Calculated properties

MgSnIn4Se8 (space group R3m, No. 160), neutral Mg-on-In antisite (4-fold site), 28 atoms/cell by optB86b-vdW -> density of states within about 0.4 eV of the Fermi level 0.200 states/eV per atom
Sc2Ti2Cu8In3Ga (space group I4/mmm, No. 139) by DFT (PBEsol) -> density of states within about 0.4 eV of the Fermi level 0.608 states/eV per atom, spin polarisation near the Fermi level 12.95 %, largest spin moment on one atom 0.270 μB, energy of mixing from ScTiCu4In2 and ScTiCu4Ga2 in the P4/mmm structure 8.160 meV/atom
ZrHg (space group P4/mmm), Ta substituting for Zr, 1 in 16 by DFT (PBEsol) -> density of states within about 0.4 eV of the Fermi level 0.904 states/eV per atom
HfTi2Fe3Rh3Ga3 (space group Imm2) by OFR2 -> density of states within about 0.4 eV of the Fermi level 0.293 states/eV per atom
A15 triniobium aluminide (space group Pm-3n, No. 223), Pb-on-Al substitution, 1/8 substitution by HSE06 hybrid DFT -> density of states within about 0.4 eV of the Fermi level 0.970 states/eV per atom
W2RuCuAl4 (space group Pmm2, No. 25), neutral Al-site vacancy (next to 6 Al, 2 Ru and 4 W), 32 atoms/cell by MS-PBEl -> density of states within about 0.4 eV of the Fermi level 0.488 states/eV per atom
Ta4Nb3VC8 (space group P2/m, No. 10) by HISS -> density of states within about 0.4 eV of the Fermi level 0.284 states/eV per atom
Pu2Ir (space group P31m, No. 157) by r2SCAN meta-GGA -> density of states within about 0.4 eV of the Fermi level 2.056 states/eV per atom, spin polarisation near the Fermi level 72.63 %, largest spin moment on one atom 5.388 μB